Simulation summary

At the r²SCAN level, Mg5SeTe4 (I-4m2) shows a formation energy of -1.13 eV atom⁻¹.
At the r²SCAN level, Cu2GaAlSe4 (I-4) shows a formation energy of -0.66 eV atom⁻¹.
At the r2SCAN+D3(BJ) level, Cu2SbAsS8 (C2) shows a formation energy of -0.06 eV atom⁻¹.
At the vdW-DF3-opt2 level, LiBiS (P2_1/m) shows a formation energy of -0.79 eV atom⁻¹.